Computed values

SCAN predicts that MgCdZn₂O₄ (#25) (remark: doubtful: it includes the strain energy of another functional's geometry) has a formation enthalpy of -1.84 eV per atom. N12 gives Na₃TaSe₃S (#8) an atomic volume of 30.8 Å3/atom. PBEsol predicts that Ra2ZnF6 (P-3m1) has an atomic volume of 15.2 Å3/atom. SevenNet-l3i5 (machine-learned potential) gives TaZrTi2N4 (Pmm2) a K_0 of 314 GPa.